DFT results

Compound  Space group  System  Functional  Remark  net magnetic moment of the simulation cell (spin only) [Bohr magnetons]  Largest local magnetic moment (spin contribution) [Bohr magnetons]
GeSiO₄  P-42₁m  neutral silicon vacancy (V_{Si}), supercell of 24 atoms  LDA  doubtful: the moment doesn't fit the electron count, so bands are partly filled on this k-mesh  3.083  0.344
Ga₂AlN₃  P3m1  aluminum-site tin (Sn_{Al}) (site 2 of 2), Sn doping level: 25%  r2SCAN  doubtful: the moment doesn't fit the electron count, so bands are partly filled on this k-mesh  0.781  0.192
cristobalite-like boron orthophosphate  -  neutral phosphorus vacancy (V_{P}), supercell of 30 atoms  r2SCAN  -  1  0.203
Cs₂Na₂TeS  P4mm  neutral cesium vacancy (V_{Cs}) (14-fold site), supercell of 24 atoms  LDA  doubtful  0.026  0.002